Computed values

| Crystal | Case | Functional | Remark | Result |
|---|---|---|---|---|
| polar orthorhombic (Pca21) HfO2 with Gd on 3.12% of the cation sites, Sc on 3.12% of the cation sites and compensating vacancies on 1.56% of the O sites | stress-free, one quasi-random Hf30GdScO63 cell, single domain, axis 1 the long one and 3 along the polarization as counted from fluorite | r²SCAN | not checked against measurements | piezoelectric coefficient e33 -1.17 C/m²; piezoelectric coefficient e31 -1.63 C/m²; piezoelectric coefficient e32 -1.31 C/m²; piezoelectric coefficient e15 -0.26 C/m²; piezoelectric coefficient e24 0.62 C/m² |
| wz-AlN with a cation-site Sb concentration of 25% | stress-free, one quasi-random Al36Sb12N48 cell, single domain | PBEsol | not checked against measurements | piezoelectric coefficient e33 0.17 C/m²; piezoelectric coefficient e31 0.24 C/m²; piezoelectric coefficient e15 -0.21 C/m²; effective piezoelectric stress coefficient e31,f of a clamped film 0.18 C/m² |
| polar orthorhombic (Pca21) ZrO2 | (101) film at +1% biaxial strain, single domain, axis 1 the long one and 3 along the polarization as counted from fluorite | r²SCAN | not checked against measurements | piezoelectric coefficient e33 -1.46 C/m²; piezoelectric coefficient e31 -2.26 C/m²; piezoelectric coefficient e32 -1.86 C/m²; piezoelectric coefficient e15 -0.34 C/m²; piezoelectric coefficient e24 0.76 C/m² |
| polar orthorhombic (Pca21) Hf₀.₅Zr₀.₅O₂ with Al on 6.25% of the cation sites and Ta on 6.25% of the cation sites | stress-free, one quasi-random Hf14Zr14Al2Ta2O64 cell, single domain, axis 1 the long one and 3 along the polarization as counted from fluorite | r²SCAN | not checked against measurements | piezoelectric coefficient e33 -1.69 C/m²; piezoelectric coefficient e31 -2.86 C/m²; piezoelectric coefficient e32 -1.87 C/m²; piezoelectric coefficient e15 -0.52 C/m²; piezoelectric coefficient e24 0.75 C/m² |
| Hf₀.₅Zr₀.₅O₂ (Pca2₁) doped with Ge at 6.25% of the cation sublattice | (111) film at 0% biaxial strain, one quasi-random Hf15Zr15Ge2O64 cell, single domain, axis 1 the long one and 3 along the polarization as counted from fluorite | PBEsol | not checked against measurements | piezoelectric coefficient e33 -1.74 C/m²; piezoelectric coefficient e31 -2.34 C/m²; piezoelectric coefficient e32 -1.83 C/m²; piezoelectric coefficient e15 -0.44 C/m²; piezoelectric coefficient e24 0.82 C/m² |
| Nd-substituted polar orthorhombic HfO₂ with Nd on 6.25% of cation sites and 1.56% of the O sites vacant to compensate it | (001) film at +2% biaxial strain, one quasi-random Hf30Nd2O63 cell, single domain, axis 1 the long one and 3 along the polarization as counted from fluorite | PBEsol | not checked against measurements | piezoelectric coefficient e33 -2.06 C/m²; piezoelectric coefficient e31 -2.94 C/m²; piezoelectric coefficient e32 -1.85 C/m²; piezoelectric coefficient e15 -0.64 C/m²; piezoelectric coefficient e24 0.41 C/m² |
| Zr-doped o-HfO₂ (Pca2₁) at 75% of the cation sites, with the dopants layered in successive adjacent cation planes perpendicular to b | stress-free, Zr24Hf8O64 cell, single domain, axis 1 the long one and 3 along the polarization as counted from fluorite | r²SCAN+rVV10 | not checked against measurements | piezoelectric coefficient e33 -1.60 C/m²; piezoelectric coefficient e31 -1.64 C/m²; piezoelectric coefficient e32 -1.78 C/m²; piezoelectric coefficient e15 -0.25 C/m²; piezoelectric coefficient e24 0.70 C/m² |
| wz-AlN with a cation-site Sc concentration of 25% | (0001) film at -3% biaxial strain, one quasi-random Al36Sc12N48 cell, single domain | LDA | not checked against measurements | piezoelectric coefficient e33 1.53 C/m²; piezoelectric coefficient e31 -0.83 C/m²; piezoelectric coefficient e15 -0.52 C/m²; effective piezoelectric stress coefficient e31,f of a clamped film -1.52 C/m² |